{"compound": "the aqueous cleavage of the Si-O bond of Si(NHSiH3)(OSiH3)(OH)-OSiH3 (a cluster model of silicon oxynitride) by HF2⁻", "system": "3 further explicit waters, etchant at 1 mol/L, associative path", "method": "ωB97M-V/SMD//B3LYP-D4", "remark": "this method missed its lab check; the change with temperature is unreliable", "Gibbs energy barrier at 80 °C (largest rise from the reactants or any minimum reached first) [kJ/mol]": 52.9, "log10 of the Eyring rate per bond in s⁻¹ (80 °C, 1 mol/L of etchant)": 5.0}
{"compound": "single Ta atom on freestanding 1T-HfS2 monolayer with one S vacancy in the top S layer", "method": "RPBE on r²SCAN+rVV10 geometries", "remark": "not checked against measurements", "barrier to pass through the sheet from where it lands (from above) [eV]": 2.21, "barrier to pass through the sheet from where it lands (from below) [eV]": 2.64}
{"compound": "gaseous WCl5(OiPr)", "system": "name: pentachloro(isopropoxo)tungsten", "method": "ωB97M-V//ωB97X-D3(BJ)", "Cl 3p share of the orbital emptied by vertical ionization [%]": 99, "root-mean-square radius of the orbital emptied by vertical ionization [Å]": 2.1}
{"compound": "Zr-N scission by HCl at an oxidized Zr nitride surface (aqueous, cluster model ZrF3-NHZr(OH)3)", "system": "route starting with metal binding of the new group, in 1 M pre-associated etchant with 3 extra explicit solvent waters", "method": "ωB97M-V/SMD//B3LYP-D4", "remark": "this method missed its lab check; the metal has fewer neighbors than in many solids, so may react far more easily than its film; the metal may hold too few waters; ωB97M-V's barriers on metals are below measured ones; forms with a further bridge, which can be much lower, were left out", "gas-phase electronic part of the Gibbs energy barrier at 25 °C [kJ/mol]": 65.1, "continuum solvation part of the Gibbs energy barrier at 25 °C [kJ/mol]": 0.6, "zero-point part of the Gibbs energy barrier at 25 °C [kJ/mol]": -3.6, "thermal enthalpy part of the Gibbs energy barrier at 25 °C [kJ/mol]": -0.7, "entropic (-TΔS) part of the Gibbs energy barrier at 25 °C [kJ/mol]": 1.8}
{"compound": "gas-phase dissociative electron attachment e⁻ + BH(OtBu) → BH + OtBu⁻", "method": "r²SCAN-D4//ωB97X-D3(BJ)", "remark": "not checked against measurements", "thermochemical threshold energy at 0 K [eV]": 3.77}
{"compound": "dissociation of adsorbed SiBrI into SiI* and Br* on Si-terminated t-MoSi2(112) (tetragonal)", "method": "rev-vdW-DF2", "remark": "this method missed its lab check", "activation barrier from the adsorbed reactant [eV]": 0.16}
{"compound": "amorphous In-Ga-Zn oxide (In:Ga:Zn = 2:1:1)", "system": "In atom (neighbours O at 2.11, 2.15, 2.21, 2.21 and 2.22 Å; nearest metal Ga at 3.13 Å; 2.25 Å from the defect) at an O vacancy (charge +1; the missing O was bonded to 3 In and 1 Zn; nearest metals In at 2.0 Å, Zn at 2.1 Å, In at 2.3 Å, In at 2.3 Å and In at 3.7 Å)", "method": "DFT-r2SCAN", "remark": "a learned potential made the glass; it may ionize in a larger cell; this form is never the stable one in HSE06", "net s spin on the atom (in its PAW sphere) [electrons]": 0.020, "net p spin on the atom (in its PAW sphere) [electrons]": 0.014, "net d spin on the atom (in its PAW sphere) [electrons]": 0.004}
{"compound": "an isolated pair of neutral Sc and Rh atoms", "system": "lowest electronic state found, spin-unrestricted", "method": "scalar-relativistic r²SCAN", "net number of unpaired spins (0.25 Å apart)": 0.00, "net number of unpaired spins (0.3 Å apart)": 0.00, "net number of unpaired spins (0.35 Å apart)": 0.00, "net number of unpaired spins (0.4 Å apart)": 2, "net number of unpaired spins (0.6 Å apart)": 2, "net number of unpaired spins (0.7 Å apart)": 0.00}
{"compound": "reaction cyclo[CH(SiH2)CHCHCHCH]* → cyclo[CH(SiH)CHCHCHCH]* + H* on Si-terminated TaSi2(10-12)", "method": "rev-vdW-DF2", "Si-H distance in the transition state (breaking bond) [Å]": 2.09, "magnitude of the transition state's imaginary frequency (rigid slab) [cm-1]": 520, "net Bader charge on the adsorbate in the transition state [e]": -1.71, "zero-point correction to the forward barrier [eV]": -0.09}
{"compound": "antiperovskite CdNi3N", "system": "cell and coordinates from the r²SCAN meta-GGA", "method": "PBEsol + Boltzmann transport with a constant mean free path", "remark": "not checked against measurements", "transverse orbital magnetoresistance Δρ/ρ (averaged over three axes, with field times mean free path at 100 T nm) [%]": 1.0, "transverse orbital magnetoresistance Δρ/ρ (averaged over three axes, with field times mean free path at 1000 T nm) [%]": 29, "longitudinal orbital magnetoresistance Δρ/ρ (averaged over three axes, with field times mean free path at 100 T nm) [%]": 0.39, "longitudinal orbital magnetoresistance Δρ/ρ (averaged over three axes, with field times mean free path at 1000 T nm) [%]": 6.6}
{"compound": "gas-phase dissociative ionization e⁻ + SiMe2(SH) → SiMe2⁺ + SH + 2 e⁻", "method": "ωB97M-V//ωB97X-D3(BJ)", "remark": "not checked against measurements", "thermochemical threshold energy at 0 K [eV]": 10.49}
{"compound": "loss of one Br atom from adsorbed MoOBr3 to the Mo(110) surface, leaving MoOBr2* and Br*", "method": "harmonic transition-state theory on r²SCAN+rVV10//rev-vdW-DF2", "remark": "the same calculation in rev-vdW-DF2 missed its lab check on barriers; further bonds break past the saddle", "log10 of the forward rate constant in s⁻¹ (200 °C)": 10.9, "log10 of the forward rate constant in s⁻¹ (300 °C)": 11.1, "log10 of the forward rate constant in s⁻¹ (400 °C)": 11.3, "log10 of the backward rate constant in s⁻¹ (300 °C, per site at unit coverages)": 9.8}
{"compound": "fragmentation of adsorbed CH3CCH into CH3C and CH adspecies on Si-terminated Mo3Si(110)", "method": "harmonic transition-state theory on r²SCAN+rVV10//rev-vdW-DF2", "remark": "the same calculation in rev-vdW-DF2 missed its lab check on barriers", "log10 of the forward rate constant in s⁻¹ (200 °C)": 1.7, "log10 of the forward rate constant in s⁻¹ (300 °C)": 3.8, "log10 of the forward rate constant in s⁻¹ (400 °C)": 5.2, "log10 of the backward rate constant in s⁻¹ (300 °C, per site at unit coverages)": 7.5, "log10 of the reaction probability per collision from the gas (300 °C)": 0.0}
{"compound": "aminated monoclinic HfO2(001), with 3.8 bridging NH2 and 3.8 bridging OH per nm²", "system": "C atom (in C5H7O2; bonded to 3 H and C; one of 2 alike) of reacted acetylacetone (enol) (split into C5H7O2 (on Hf) and H (on N)), coverage 0.95 per nm²", "method": "r²SCAN on r²SCAN+rVV10 geometries", "remark": "the surface is metastable, as it has a lower form; other products may be lower", "Bader charge of C (ground state) [e]": -0.08, "Bader charge of C (with the core hole, counting its charge) [e]": -1.16, "adsorbate's gain of Bader electrons with the core hole (which overstates the charge transfer)": 0.13, "range of the initial-state C 1s shifts over the like atoms (highest less lowest) [eV]": 0.15}
{"compound": "a-In-Zn-O (cation ratio In:Zn = 1:3)", "system": "H atom (neighbours Zn at 1.61 Å (which has 3 O), Zn at 1.66 Å (3 O); nearest O at 2.66 and 2.69 Å) at an O vacancy holding one H (charge +1; as H on metal; the missing O was bonded to 1 In and 3 Zn; nearest metals Zn at 1.7 Å, In at 2.1 Å, Zn at 2.2 Å, Zn at 2.5 Å and Zn at 3.1 Å)", "method": "LAK on r²SCAN geometries", "remark": "such values missed their lab check, which had only other elements; a learned potential made the glass", "quadrupole coupling C_Q of ²H [MHz]": 0.092, "field-gradient asymmetry η": 0.09}
{"compound": "clean ruthenium (0001) surface", "system": "reaction MoCl5 → MoCl4* + Cl* at a full inhibitor layer of butylphosphonic acid (bound by BuPO3H2 → PC4H10O3* + ½ H2; 5.7 per nm²), supercell area 1.57 nm², p_gas = 10 Pa", "method": "transition-state theory on optB88-vdW//r²SCAN+rVV10", "remark": "not checked against measurements; each molecule is taken to wait as the bound ion; from a constrained structure, not a true saddle; the adsorbed precursor is ionized, so this holds only at about one per cell; the final products' energy is unknown; the inhibitors move aside, over an unknown barrier; the reference layer relaxed to a lower form; with estimated vibrations", "log10 of the net rate per site in s⁻¹, ignoring competing reactions (250 °C)": -47.1, "log10 of the net rate per site in s⁻¹, ignoring competing reactions (400 °C)": -34.5, "log10 of the net rate per site in s⁻¹, ignoring competing reactions (550 °C)": -28.3}
{"compound": "aqueous-phase ligand substitution step [Ni(H2O)6]²⁺ + C2H4N4 ⇄ [Ni(C2H4N4)(H2O)5]²⁺ + H2O", "system": "ligand, in any protonation state: 3-amino-1,2,4-triazole", "method": "r²SCAN-D4/SMD//B3LYP-D4 with no outer waters", "remark": "the same calculation in ωB97M-V/SMD missed its lab check; the method's mean absolute error on like measurements is 8.8 log units", "log10 of the binding constant at 25 °C": 3.7}
{"compound": "HfZrO4 (HZO)", "space_group": "P21", "system": "As replacing O, ordered alloy, 2a site coordinated by 2 Zr, 1 Hf and 1 O at an average distance of 2.21 Å", "method": "DD-RSH-CAM", "remark": "a further charge may be stable; this method missed its lab check", "highest stable charge [e]": 7, "lowest stable charge [e]": -1}
{"compound": "gas-phase dissociative ionization e⁻ + NiCl2(py) → NiCl(py) + Cl⁺ + 2 e⁻", "system": "py: pyridine", "method": "B2GP-PLYP-D3(BJ)//ωB97X-D3(BJ)", "remark": "not checked against measurements", "thermochemical threshold energy at 0 K [eV]": 15.72}
{"compound": "gas-phase dissociative ionization e⁻ + SiH(OEt)2 → Si(OEt)2⁺ + H + 2 e⁻", "method": "B2GP-PLYP-D3(BJ)//ωB97X-D3(BJ)", "remark": "not checked against measurements", "thermochemical threshold energy at 0 K [eV]": 9.91}
{"compound": "bare W(110)", "system": "O atom (bonded to C, and to 2 W of the surface) of intact adsorbed HCOOH, coverage 0.88 per nm²", "method": "RPBE ΔSCF on r²SCAN+rVV10 geometries", "remark": "not checked against measurements", "core-level O 1s binding-energy shift (relative to O bonded to C in gaseous HCOOH, after adding the adsorbate-free surface's work function) [eV]": -2.47}
{"compound": "protolytic cleavage of a ligand from ScCl3 by CH3CH(CH3)OH yielding Sc(CH3CH(CH3)O)Cl2 and HCl in the gas phase", "method": "ωB97X-D3(BJ)", "reaction entropy at 298 K and 1 bar [J/(mol K)]": -15.6, "zero-point contribution to the reaction enthalpy [kJ/mol]": -11.3}
{"compound": "amorphous In2O3", "system": "O atom (bonded to 3 In at 2.08 to 2.16 Å), defect-free, quenched sample 1", "method": "LAK on r²SCAN geometries", "remark": "such values missed their lab check; a learned potential made the glass", "quadrupole coupling C_Q of ¹⁷O [MHz]": 3.50}
{"compound": "zircon-type ZrSiO4", "system": "P replacing Si, ground-state structure at each charge state q", "method": "DFT-r2SCAN", "remark": "not checked against measurements", "relaxation volume (charge -1, Fermi level at the valence band top) [Å³]": 5.2, "relaxation volume (charge -1, Fermi level at the conduction band bottom) [Å³]": 0.8, "slope of the formation energy with tensile biaxial strain in the (001) plane (charge -1, Fermi level at the valence band top) [meV/%]": -19, "slope of the formation energy with tensile strain under uniaxial stress along [100] (charge -1, Fermi level at the valence band top, minimum over orientations) [meV/%]": -12, "slope of the formation energy with tensile strain under uniaxial stress along [100] (charge -1, Fermi level at the valence band top, maximum over orientations) [meV/%]": -6}